- amorphous In-Ga-Zn oxide (In:Ga:Zn = 1:1:2), Ga atom (bonded to 4 O; 3.00 Å from the defect) at an O vacancy (charge +2; the missing O was bonded to 1 In and 2 Ga; nearest metals In at 2.2 Å, Ga at 3.0 Å, Ga at 3.0 Å, Zn at 3.1 Å and Ga at 3.4 Å): r²SCAN (remark: not checked against measurements; a learned potential made the glass; without the cell's charged background, about 0.2 eV higher per unit of positive charge; with the core hole its sign may differ) initial-state Ga 1s binding-energy shift (relative to its element's mean in the defect-free film) 0.36 eV, initial-state Ga 1s binding-energy shift (relative to the same atom without the defect) 0.60 eV
- TiSi2 [Fddd], free-standing 0.64 nm thick (001) film, with a the shortest axis and c the longest, 3 atomic layers, with 5.1 O atoms/nm² adsorbed in an ordered layer on the top face, 300 K, current along [1-10]: RPBE on rescaled r2SCAN geometries (remark: not checked against measurements) ballistic conductance per width 2.69 G₀/nm, ballistic conductance per cross-sectional area 0.323 ×10¹⁵ S/m², ratio to the bulk's ballistic conductance per area 0.526, ratio to the bulk's conductivity (at the same constant relaxation time) 0.202, ratio to the clean film's ballistic conductance (along the same crystal direction) 0.611
- elemental tantalum (Ta) [Im-3m], Y_Ta at the unstable stacking fault along the 1/2[1-11] slip path on (110): r²SCAN (remark: not checked against measurements) segregation energy (on the site nearest the fault plane, negative if bound) -0.561 eV, change in the fault energy per 1% of sites (estimated for a dilute random solution) -21.6 mJ/m²
- LaIr2B2C [I4/mmm], r2SCAN structure: r2SCAN with spin–orbit coupling + Boltzmann transport with a constant mean free path (remark: the same calculation in r2SCAN missed its lab check) ordinary weak-field Hall coefficient at 295 K (negative if electron-like) (field along a) 3.98 ×10⁻¹⁰ m³/C, ordinary weak-field Hall coefficient at 295 K (negative if electron-like) (field along c) 1.75 ×10⁻¹⁰ m³/C, ordinary weak-field Hall coefficient at 295 K (negative if electron-like) (averaged over directions) 3.24 ×10⁻¹⁰ m³/C
- LaSn [Cmcm], r2SCAN structure, axes c < a < b: HSE06 ballistic conductance per area (across the (111) plane) 0.385 ×10¹⁵ S/m²
- zinc-blende InSb [F-43m], Ru on In's site, with the pure elements as reservoirs: HSE06 (remark: an unsure finite-size correction; a hybrid suits this metal reservoir poorly; not checked against measurements) formation energy with Fermi level in mid gap 2.02 eV, most stable charge with Fermi level in mid gap 1 e, formation energy with Fermi level at valence band top (charge +1) 1.84 eV, formation energy with Fermi level at valence band top (charge 0) 2.04 eV
- gaseous CF3CH2I, name: 1,1,1-trifluoro-2-iodoethane: ωB97M-V//ωB97X-D3(BJ) I 5p share of the extra electron's orbital in the relaxed anion 75 %, C 2p share of the extra electron's orbital in the relaxed anion 19 %, root-mean-square radius of the extra electron's orbital in the relaxed anion 2.0 Å
- OH⁻ attack on a Si(OSiH3)2(OH)-OSiH3 cluster representing SiO2 with Si–O bond rupture in aqueous medium, 3 further explicit waters, etchant at 1 mol/L, associative path: PBE0-D3(BJ)/SMD//B3LYP-D4 (remark: this method missed its lab check) Gibbs energy barrier at 25 °C (largest rise from the reactants or any minimum reached first) 75.4 kJ/mol, log10 of the Eyring rate per bond in s⁻¹ (25 °C, 1 mol/L of etchant) -0.4
- decomposition of adsorbed cyclic CH(O)CHCHCHCH to adsorbed cyclopentadienyl and adsorbed atomic oxygen on the (111) surface of rhodium: harmonic transition-state theory on rev-vdW-DF2 (remark: this method missed its lab check on barriers) log10 of the forward rate constant in s⁻¹ (200 °C) 7.3, log10 of the forward rate constant in s⁻¹ (300 °C) 8.3, log10 of the forward rate constant in s⁻¹ (400 °C) 9.0, log10 of the backward rate constant in s⁻¹ (300 °C, per site at unit coverages) -0.8
- gas-phase reaction ZrF(OMe)3 → ZrF(OMe)2 + OMe: a collision-limit estimate on CCSD(T)//PBE0-D3(BJ) (remark: not checked against measurements) log10 of an upper bound on the high-pressure rate constant in s⁻¹ (200 °C) -33.0, log10 of an upper bound on the high-pressure rate constant in s⁻¹ (300 °C) -23.6, log10 of an upper bound on the high-pressure rate constant in s⁻¹ (400 °C) -17.1
- gas-phase dissociation SnHEt2 → SnHEt + C2H5: PBE0-D3(BJ)//ωB97X-D3(BJ) (remark: not checked against measurements) bond dissociation energy at 0 K 1.54 eV
- ordered In0.125Al0.875N [Cm], silicon substitutional on nitrogen, an ordered alloy, on the 2a site with 4 Al neighbours at a mean 1.94 Å: r2SCAN with HSE06 band edges (remark: a further charge may be stable; this method missed its lab check) highest stable charge 5 e, lowest stable charge -1 e
- nickel monoaluminide (NiAl) [Pm-3m], step running parallel to [010] on Al-terminated (100) terraces, unreconstructed, one layer high, from the vicinal (301) surface with terraces 8.6 Å wide, second lowest-energy edge termination in PBEsol at midway chemical potentials, whose least coordinated atom is Al with 6 neighbours, with 0.5 more Al atoms per period than the crystal and its terraces would have: LDA on rescaled PBEsol geometries (remark: the same calculation in r2SCAN+rVV10 missed its lab check; may include a rearrangement that the flat terrace's cell can't make) step formation energy per period (chemical potentials midway between the pure elements' limits) 615 meV, step formation energy per length (chemical potentials midway between the pure elements' limits) 216.6 meV/Å, step formation energy per period (Ni-rich, at pure Ni's chemical potential) 969 meV, step formation energy per period (Al-rich, at pure Al's chemical potential) 260 meV
- B at the Ir(111)/TiN(111) coincidence interface with N-terminated TiN, one solute atom per 1.02 nm², matched at 16:13 surface cells, rotated by 13.9°, TiN strained by 0.8% and 0.8%: r²SCAN (remark: this method missed its lab check; an idealized interface, with no sites tried inside the TiN) Rice-Wang change in the work of separation per solute atom (negative if embrittling) (solute on the TiN fracture surface) -0.77 eV, change in the work of separation per area (solute on the TiN fracture surface) -0.12 J/m²
- MoO2Cl2 on the bare (111) surface of bixbyite Y2O3, coverage 0.52 per nm², intact: r2SCAN+rVV10 (remark: partly dissociated, with a bond stretched by over 18%; at best metastable, as a reacted form is lower in r2SCAN+rVV10) deformation energy of the surface 1.95 eV, deformation energy of the adsorbate 2.97 eV, interaction energy of the deformed adsorbate and surface -8.28 eV, nonlocal dispersion term of the adsorption energy -0.44 eV, zero-point energy change on adsorption 0.03 eV, highest harmonic wavenumber of the adsorbate 1026 cm-1
- gas-phase electron-impact dissociative ionization e + MoO2(NH2) → MoO2⁺ + NH2 + 2e: ωB97M-V//ωB97X-D3(BJ) (remark: not checked against measurements) thermochemical threshold energy at 0 K 12.82 eV